DFT results

Formula  Space group  Case  Functional  Remark  Result
ScGaAlN3  P3m1  +1.8% [0001]/[11-20] shear strain  r2SCAN+rVV10  -  strain energy per atom 1.292 meV atom⁻¹; shear stress τ 2.370 GPa
zinc-blende HgSe  -  +1.5% [001]/[110] shear strain  PET-OMat-S (machine-learned potential)  -  strain energy per atom 0.435 meV atom⁻¹; shear stress τ 0.315 GPa
LiYTi2O6  R3  [11-20] axis strained uniaxially by +0.5%  PET-MAD-S 1.6 (machine-learned potential)  -  strain energy per atom 0.171 meV atom⁻¹; uniaxial stress (+ tensile, − compressive) 0.927 GPa
ordered Sn0.375Ge0.3125Si0.3125  P3m1  +2% (0001) biaxial strain, out-of-plane dimension fixed  GFN1-xTB (tight binding)  -  strain energy per atom 8.234 meV atom⁻¹; mean in-plane stress (negative in compression) 2.402 GPa
Na5H4F  R-3m  biaxially strained by +0.5% in the (0001) plane  PET-MAD-S 1.6 (machine-learned potential)  -  strain energy per atom 0.126 meV atom⁻¹; mean in-plane stress (negative in compression) 0.303 GPa
chalcopyrite AgInSe2  I-42d  +1% biaxial strain in the (110) plane, other dimensions held  PET-OMAD-S (machine-learned potential)  -  strain energy per atom 1.913 meV atom⁻¹; mean in-plane stress (negative in compression) 1.095 GPa
Ba2CuAg3O4  C2/m  +2.4% biaxial strain in the (001) plane, other dimensions held  r²SCAN  -  strain energy per atom 9.573 meV atom⁻¹; mean in-plane stress (negative in compression) 3.608 GPa
PNO2F6  C2/m  biaxially strained by +1% in the (001) plane  rev-vdW-DF2  -  strain energy per atom -0.308 meV atom⁻¹; mean in-plane stress (negative in compression) 0.350 GPa
C  R-3m  [0001] axis strained uniaxially by +1%  rVV10  -  strain energy per atom 0.116 meV atom⁻¹; uniaxial stress (+ tensile, − compressive) 0.399 GPa
marcasite FeS2  -  [010] axis strained uniaxially by -1.2%  PET-OMAD-S+D3(BJ) (machine-learned potential)  -  strain energy per atom 2.355 meV atom⁻¹; uniaxial stress (+ tensile, − compressive) -5.072 GPa
rutile MgF2  P42/mnm  +3% biaxial strain in the (110) plane  CHGNet 0.3.0 (machine-learned potential)  -  strain energy per atom 11.59 meV atom⁻¹; mean in-plane stress (negative in compression) 5.157 GPa
Al4SnSiTe2  I-4  +2% (001) biaxial strain, out-of-plane dimension fixed  PET-OMAD-S+D3(BJ) (machine-learned potential)  -  strain energy per atom 7.507 meV atom⁻¹; mean in-plane stress (negative in compression) 2.128 GPa
NiPbH6  R-3m  biaxially strained by -2.4% in the (10-10) plane  r²SCAN  -  strain energy per atom 3.414 meV atom⁻¹; mean in-plane stress (negative in compression) -2.349 GPa
HfRh4In2Si  P4/mmm  biaxially strained by +2% in the (001) plane  GGA-PBEsol  doubtful  strain energy per atom 6.777 meV atom⁻¹
InGa6Sb5As2  R3m  +3% biaxial strain in the (0001) plane, other dimensions held  SevenNet-0 (machine-learned potential)  -  strain energy per atom 14.77 meV atom⁻¹; mean in-plane stress (negative in compression) 2.506 GPa
Ba3Sc4O9  R-3  -3% (0001) biaxial strain, out-of-plane dimension fixed  GGA-PBEsol  -  strain energy per atom 28.56 meV atom⁻¹; mean in-plane stress (negative in compression) -11.16 GPa
In3AlAs2Sb2  P-4m2  [100] axis strained uniaxially by +3.6%  r²SCAN  -  strain energy per atom 8.436 meV atom⁻¹; uniaxial stress (+ tensile, − compressive) 2.476 GPa
ordered SnS0.25Se0.75  C2/m  [001] axis strained uniaxially by -2.4%  DFT-LDA  -  strain energy per atom 2.835 meV atom⁻¹; uniaxial stress (+ tensile, − compressive) -1.439 GPa
CuBC4N4  P-43m  +2% biaxial strain in the (110) plane, other dimensions held  TM  -  strain energy per atom 4.549 meV atom⁻¹; mean in-plane stress (negative in compression) 2.514 GPa
Ti5Mo4  P-3m1  -2.4% biaxial strain in the (10-10) plane  EAM (force field)  -  strain energy per atom 18.34 meV atom⁻¹; mean in-plane stress (negative in compression) -7.589 GPa
Na2CO3  P63/mmc  -0.5% biaxial strain in the (0001) plane  BEEF-vdW  -  strain energy per atom 0.389 meV atom⁻¹; mean in-plane stress (negative in compression) -0.672 GPa
CIF3  Cmc21  -0.75% biaxial strain in the (010) plane  PBEsol+D3  -  strain energy per atom 0.121 meV atom⁻¹; mean in-plane stress (negative in compression) -0.150 GPa
MnS2  P63mc  -3.6% (0001) biaxial strain, out-of-plane dimension fixed  optPBE-vdW  doubtful  strain energy per atom 18.45 meV atom⁻¹
Ir6LiAl5  Cmmm  +1% uniaxial strain along [001]  GGA-PBEsol  doubtful  strain energy per atom 1.258 meV atom⁻¹
MnSn2  I4/mcm  +2.4% uniaxial deformation along [001], cell otherwise fixed  SevenNet-l3i5 (machine-learned potential)  -  strain energy per atom 3.684 meV atom⁻¹; uniaxial stress (+ tensile, − compressive) 2.268 GPa
Al5As4Sb  Imm2  +3.6% biaxial strain in the (001) plane, other dimensions held  PET-MAD-S 1.6 (machine-learned potential)  -  strain energy per atom 26.16 meV atom⁻¹; mean in-plane stress (negative in compression) 4.511 GPa
Hf3Zr2VN6  P3m1  biaxially strained by -1% in the (0001) plane  MACE-MPA-0 (machine-learned potential)  -  strain energy per atom 3.661 meV atom⁻¹; mean in-plane stress (negative in compression) -5.183 GPa
W3MoSe4Te4  Cm  +1% uniaxial strain along [100]  MACE-MPA-0+D3(BJ) (machine-learned potential)  -  strain energy per atom 0.386 meV atom⁻¹; uniaxial stress (+ tensile, − compressive) 0.533 GPa
gray antimony (Sb)  -  +3% [11-20]/[0001] shear strain  optB88-vdW  -  strain energy per atom 2.376 meV atom⁻¹; shear stress τ 0.760 GPa
Hg4ZnSe4Te  Imm2  biaxially strained by -2% in the (001) plane  r²SCAN  -  strain energy per atom 3.377 meV atom⁻¹; mean in-plane stress (negative in compression) -0.906 GPa
HgCd3Se2Te2  R3m  biaxially strained by -2% in the (10-10) plane  PET-OMAD-S (machine-learned potential)  -  strain energy per atom 4.832 meV atom⁻¹; mean in-plane stress (negative in compression) -1.223 GPa
LiNbO3-type ZnTiO3  R3c  +0.75% [0001]/[1-100] shear strain  rigid-ion Morse (force field)  -  strain energy per atom 0.168 meV atom⁻¹; shear stress τ 0.713 GPa